An O atom (bonded to 1 Ga at 1.83 Å, 1 Al at 1.84 Å and 1 Cu at 1.91 Å; bonded to the added Cu; 0.7 Å into the amorphous InGaZnO4 from the interface) at Cu on Ga's site with added H (charge 0; spin moment 1 μB; 1.5 Å into the amorphous InGaZnO4 from the interface) in a stack of bilayer of a-Al2O3 on top of a-InGaZnO4 was studied in HSE06 ΔSCF (remark: atoms' shifts narrowly missed their lab check; one small model of the interface; the mean of any spin-split line; includes a wider rearrangement of the stack), where its core-level O 1s binding-energy shift (relative to the same atom without the defect) equals 0.53 eV.
Cu(C2H4) adsorbed on Al/Cu-terminated η2-CuAl (001) (b < c < a axis convention) was studied in RPBE//rev-vdW-DF2 (remark: the same calculation in rev-vdW-DF2 missed its lab check), where its formation energy (against Cu(s), CH4(g) and H2(g)) equals 2.28 eV.